Within r2SCAN+rVV10, tetragonal (P42/nmc) HfO2 co-doped with 12.5 at.% La and 6.25 at.% Mo (cation basis) (fully relaxed, single Hf26La4Mo2O64 SQS) (remark: not checked against measurements; the tetragonal cell is distorted, and is tetragonal only on average) is found to have a Hill bulk modulus of 187 GPa and a Hill shear modulus of 60 GPa.